Calculations on the reaction Cu(CH3)* → Cu* + CH3* on Al/Cu-terminated η2-CuAl(001) (axes b < c < a) with rev-vdW-DF2 yield a TS Cu···C distance (bond cleavage) of 3.36 Å, an absolute value of the transition-state imaginary frequency, frozen slab of 52 cm⁻¹, a total net Bader charge of the adsorbed species in the TS geometry of -1.27 e and a ZPE correction to the forward barrier of -0.01 eV.